Computed values

CrSiS3 in R-3
functional: r2SCAN+SOC
magnetocrystalline anisotropy energy: 0.0074 meV per magnetic atom

MnCoB (manganese cobalt boride) in Pnma
functional: r2SCAN+SOC
magnetocrystalline anisotropy energy: 0.11 meV per magnetic atom
anisotropy field Ba: 1.7 T

Cu2MnInS4 (copper manganese indium sulfide) in I-42m
functional: r2SCAN+SOC
magnetocrystalline anisotropy energy: -0.12 meV per magnetic atom

Ti2FeRhSb2 (titanium iron rhodium antimonide) in R3m
functional: r2SCAN+SOC
magnetocrystalline anisotropy energy: -0.14 meV per magnetic atom

VCoRhGe (vanadium cobalt rhodium germanide) in I-4m2
functional: r2SCAN+SOC
magnetocrystalline anisotropy energy: 0.084 meV per magnetic atom
anisotropy field Ba: 2.9 T

TiFe2Zn intermetallic in P4/mmm
functional: r2SCAN+SOC
magnetocrystalline anisotropy energy: 0.27 meV per magnetic atom
anisotropy field Ba: 6.6 T

K2GeVF6 in P-1
functional: r2SCAN+SOC
magnetocrystalline anisotropy energy: 0.0008 meV per magnetic atom

TaNb2VTe8 (tantalum niobium vanadium telluride) in R3m
functional: r2SCAN+SOC
magnetocrystalline anisotropy energy: -3.4 meV per magnetic atom

Mn4Pd5In intermetallic in Pmmm
functional: r2SCAN+SOC
magnetocrystalline anisotropy energy: 0.049 meV per magnetic atom

YMnCo intermetallic in Imma
functional: r2SCAN+SOC
magnetocrystalline anisotropy energy: 0.15 meV per magnetic atom
anisotropy field Ba: 2.6 T

Y2VGa6 intermetallic in P-3m1
functional: r2SCAN+SOC
magnetocrystalline anisotropy energy: 0.15 meV per magnetic atom

CoMn2Te4 in C2/m
functional: r2SCAN+SOC
magnetocrystalline anisotropy energy: 1.8 meV per magnetic atom

Cr3MnAs4 (chromium manganese arsenide) in P2/m
functional: r2SCAN+SOC
magnetocrystalline anisotropy energy: 0.049 meV per magnetic atom

Fe4Pd3Pt2 intermetallic in C2/m
functional: r2SCAN+SOC
magnetocrystalline anisotropy energy: 0.75 meV per magnetic atom

LaFePdSi2 in I-4m2
functional: r2SCAN+SOC
magnetocrystalline anisotropy energy: 0.24 meV per magnetic atom

ScNi2Pd in P4/mmm
functional: r2SCAN+SOC
magnetocrystalline anisotropy energy: -0.018 meV per magnetic atom

Rb2MnBr6 (rubidium manganese bromide) in Fm-3m
functional: r2SCAN+SOC
magnetocrystalline anisotropy energy: 0.035 meV per magnetic atom

NiPd6Pt2 intermetallic in C2/m
functional: r2SCAN+SOC
magnetocrystalline anisotropy energy: 2.7 meV per magnetic atom

rhombohedral CrCl3
functional: r2SCAN+SOC
magnetocrystalline anisotropy energy: -0.0056 meV per magnetic atom

Li4CrTaO6 (lithium chromium tantalum oxide) in C2
functional: r2SCAN+SOC
magnetocrystalline anisotropy energy: 0.0057 meV per magnetic atom